DFT results

Al8Mn4Sc in I4/mmm, no. 139 by r2SCAN => mean atoms-in-molecules (AIM) basin volume for Sc 12.0 Å³, mean atoms-in-molecules (AIM) basin volume for Mn 19.3 Å³, mean atoms-in-molecules (AIM) basin volume for Al 13.2 Å³
Mn3WZr2 in R-3m, no. 166 by r2SCAN => mean atoms-in-molecules (AIM) basin volume for Zr 14.7 Å³, mean atoms-in-molecules (AIM) basin volume for W 21.1 Å³, mean atoms-in-molecules (AIM) basin volume for Mn 15.3 Å³
CuSrSbS3 in Pbam, no. 55 by r2SCAN => mean atoms-in-molecules (AIM) basin volume for Sr 19.0 Å³, mean atoms-in-molecules (AIM) basin volume for Cu 13.6 Å³, mean atoms-in-molecules (AIM) basin volume for Sb 25.7 Å³, mean atoms-in-molecules (AIM) basin volume for S 27.7 Å³
VP (vanadium phosphide) in Pnma, no. 62 by r2SCAN => mean atoms-in-molecules (AIM) basin volume for V 9.6 Å³, mean atoms-in-molecules (AIM) basin volume for P 17.5 Å³